Formula & Symmetry & Case & Theory & Computed smallest direct gap [eV] \\
\hline
BaSiP₂O₈ & No. 12 & at 6 GPa & r²SCAN+D4 & 6.634 \\
K3ClBr2 & P-3m1 & at 1.5 GPa & DD-RSH-CAM & 8.109 \\